Simulation summary

Within r²SCAN, a (10-11)-oriented LiTl2CrF6 surface (space group P-3m1) is found to have a surface energy of 0.26 J/m².